Computed values

We ran r2SCAN on Tm3Al2 (P42/mnm, #136) (remark: 4f moments left out) and found that its logarithmic volume derivative of the magnetic moment is -0.11 and its bulk modulus is 67.1 GPa. When Mg2ScSe3 (C2/m) is calculated with r2SCAN, the logarithmic volume derivative of the magnetic moment is 1.27 and the bulk modulus is 67.3 GPa.